Simulation summary

Tris(dimethylamino)silane adsorbed on a full inhibitor layer of butanethiol (bound by BuSH → C4H9S* + ½ H2; 6.1 per nm²) on clean (111) surface of copper (10 Pa gas pressure, 1.48 nm² cell) was studied in transition-state theory on r2SCAN+rVV10 (remark: not checked against measurements; with estimated vibrations), where its log10 of the equilibrium fractional coverage by the intact molecule, ignoring reactions (250 °C) equals -11.0.
H2 adsorbed on methylated amorphous SiO2 (a model of SiOCH), with 2.8 Si-CH3 and 1.4 OH per nm², carrying the product of O-H* + Mo(PhEt)2 → O-Mo(PhEt)(PhEt·H)* (10 Pa gas pressure, 1.45 nm² cell) was studied in transition-state theory on r2SCAN+rVV10 (remark: not checked against measurements; one patch of a glass that a learned potential made; the precursor's own reaction is doubtful; the slab may have a lower form), where its log10 of the equilibrium fractional coverage by the intact molecule, ignoring reactions (250 °C) equals -7.8.